DFT results

Cu2ZrP2 [P-3m1], +1.6% biaxial strain in the (0001) plane | PBEsol | strain component in the direction normal to (0001): -1.196 %
Fe1 O6 Sb2 Sr2 [I4/mmm] | PBE+U | net magnetic moment μ: 0.0 μB per atom
Sn$_{2}$O (tin oxide) [I4$_{1}$/amd] | PBE+D3(BJ) | E$_{f}$: -0.5 eV/atom
InGaAlN$_{3}$ (indium gallium aluminum nitride) [Cm] | PET-OMat-S (machine-learned potential) | G$_{Hill}$: 87.21 GPa | Young's modulus E in the Hill approximation: 220.1 GPa | Hill-averaged Poisson ratio: 0.262 | empirical Vickers hardness estimate: 13.17 GPa | polycrystalline longitudinal sound velocity: 6.998 km/s | polycrystalline shear wave velocity: 3.976 km/s
L21 Co$_{2}$MnGa, +1.5% uniaxial strain along [110] | PBE | ρ: 8.572 g/cm³ | average nearest-neighbor distance ⟨d$_{NN}$⟩: 2.470 Å | shortest center-to-vertex distance in the Ga coordination polyhedron: 2.471 Å | longest Ga bond length in the first coordination shell: 2.490 Å | mean ε$_{trans}$: -0.423 %
FePd$_{2}$Pt intermetallic [Pmmm], -1.6% uniaxial strain along [010] | EAM (force field) | mean atomic volume: 14 Å³ per atom
NbMoPt$_{4}$Si$_{6}$ (niobium molybdenum platinum silicide) [Pm] | PBEsol | shortest center-to-vertex distance in the Si coordination polyhedron: 2.393 Å | longest Si bond length in the first coordination shell: 2.726 Å
4H-ZnSe [P63mc] | HSE06@PBE | calculated lowest direct bandgap: 2.401 eV; vs lab value: ZnSe (F-43m): band gap 2.6 eV (0 K)